DFT results

Q: What does r2SCAN molecular dynamics give for a primary knock-on tungsten atom in Se2 W1 (2H polytype, bonded to 6 Se, 150-atom cell at 0 K, at r2SCAN+rVV10's lattice, kicked about 3° off the line of one of its bonds, away from that neighbour, 42° from pointing at a bonded neighbour, 47° from the c axis, on a line that passes 1.4 Å from the Se atom 3.9 Å ahead, one trajectory after a recoil of 24.8 eV)?
A: The time to peak potential energy is 114.3 fs, the distance of the primary knock-on atom (PKA) from its initial position when the potential energy is highest is 2.80 Å, the minimum Se–Se distance reached in the cell is 2.52 Å, the minimum Se–W pair separation r_min attained in the simulation box is 2.03 Å and the minimum W–W distance reached in the cell is 2.43 Å.